Q: What does r²SCAN+rVV10 give for the etch step *Ga + *OH + HF(g) + HF(g) → *Ga-F + HF(g) + H2O(g) (HF turning OH into H2O, with a second HF as the proton's relay, with its F going to Ga) on OH-covered amorphous InGaZnO$_{4}$ (6.9 nm⁻²) (surface unit cell of 1.16 nm²) (remark: one patch of a glass that a learned potential made; the saddle covers only a later part of the step; the surface is metastable, as it has a lower form)?
A: The Ga-F separation at the saddle point (bond formed in the reaction) is 2.30 Å, the F-H separation at the saddle point (bond formed in the reaction) is 1.00 Å, the O-H separation at the saddle point (bond formed in the reaction) is 0.98 Å, the F-H distance at the transition state, a bond that the reaction breaks, shorter of two is 1.37 Å, the F-H distance at the transition state, a bond that the reaction breaks, longer of two is 1.71 Å and the oxygen-gallium distance in the transition-state geometry, for the bond that breaks is 1.92 Å.

Task: estimate the r²SCAN+rVV10 result for the etch step *Ga + *NH2 + HF(g) → *Ga-F + NH3(g) (HF turning NH2 into NH3) on GaN(10-10), with one NH2 on each top Ga and one H on each top N (0.99 nm² cell) (remark: the saddle covers only a later part of the step).
Answer: Ga-F distance at the transition state (a bond that the reaction forms) 2.43 Å, N-H distance at the transition state (a bond that the reaction forms) 1.02 Å, fluorine–hydrogen separation in the transition state for the bond that breaks 1.79 Å and nitrogen–gallium separation in the transition state for the bond that breaks 2.04 Å